Computed values

compound  system  method  remark  initial-state Ga 1s core-level shift (CLS) from the mean Ga binding energy in the defect-free film [eV]  Ga 1s binding energy shift without final-state effects, relative to the same atom in the absence of the defect [eV]
amorphous In-Ga-O with In:Ga = 1:5  Ga atom (bonded to 4 O; 3.75 Å from the defect) at interstitial H (charge -1; as H on metal; nearest metals Ga at 1.6 Å, Ga at 2.3 Å, Ga at 2.4 Å, Ga at 2.8 Å and Ga at 3.0 Å)  DFT (r2SCAN)  not checked against measurements; a learned potential made the glass; usually not the lowest form at this charge; without the cell's charged background, about 0.2 eV higher per unit of positive charge; with the core hole its sign may differ  -0.77  -0.04
amorphous Ga-Zn-O with Ga:Zn = 2:1  Ga atom (bonded to 5 O; 3.55 Å from the defect) at an O vacancy with one H 3.5 Å away (charge -1; as H on metal; the missing O was bonded to 2 Ga and 1 Zn; the metals nearest to the vacant site are Ga at 1.3 Å, Ga at 1.8 Å, Zn at 2.1 Å, Ga at 3.2 Å and Ga at 3.5 Å)  DFT (r2SCAN)  not checked against measurements; a learned potential made the glass; metals trap two of the electrons; without the cell's charged background, about 0.2 eV higher per unit of positive charge; with the core hole its sign may differ  0.03  0.10